Computed values

Compound & Space group & Theory & Calculated energy band gap [eV] \\
\hline
AgBiW$_{2}$O$_{8}$ & #82 & HSE06 & 3.88 \\
hexagonal CsNiF$_{3}$ & - & HSE06 & 6.16 \\